PBEsol run on Li2CoMn3O8 in R3m, -0.5% biaxial strain in the (0001) plane finished: strain perpendicular to the (0001) plane = 0.411 %